Task: estimate the PBEsol result for purple gold (Al2Au).
Answer: ΔEf -0.5 eV atom⁻¹
Experimentally, Al2Au (Fm-3m) has a formation enthalpy of -30.2 kcal/mol (298 K).

Task: estimate the PBEsol result for Zn4TaZr5 [P4/mmm].
Answer: ΔEf -0.2 eV atom⁻¹

Task: estimate the PBEsol+D3 result for MgBaO2 [P4/nmm] (remark: doubtful: it includes the strain energy of another functional's geometry).
Answer: ΔEf -2.7 eV atom⁻¹

Task: estimate the PET-OMat-S (machine-learned potential) result for Cu2Co4NbTi3 [Amm2].
Answer: ΔEf -0.2 eV atom⁻¹

Task: estimate the HSE06 result for Ti4Ni3PtGe4 [P-43m].
Answer: ΔEf -0.8 eV atom⁻¹

Q: What does r²SCAN give for AlZn2PdY4 [R-3m]?
A: The ΔEf is -0.5 eV atom⁻¹.

Task: estimate the PET-MAD-S 1.6 (machine-learned potential) result for PtMg2Sr [R3m].
Answer: ΔEf -0.6 eV atom⁻¹

Q: What does MACE-MPA-0 (machine-learned potential) give for Li5Ni7 [Pmm2]?
A: The ΔEf is 0.0 eV atom⁻¹.

Task: estimate the r2SCAN+D4 result for Bi3Te2Se2 [C2/m] (remark: doubtful: it includes the strain energy of another functional's geometry).
Answer: ΔEf -0.3 eV atom⁻¹

Task: estimate the r²SCAN result for Co2ZnSi [Fm-3m].
Answer: ΔEf -0.2 eV atom⁻¹

Q: What does PBEsol give for ordered Cs0.5K0.5C [Pnma]?
A: The ΔEf is 0.3 eV atom⁻¹.

Q: What does HSE06 give for PtCs2F4Cl2 [I4/mmm]?
A: The ΔEf is -2.0 eV atom⁻¹.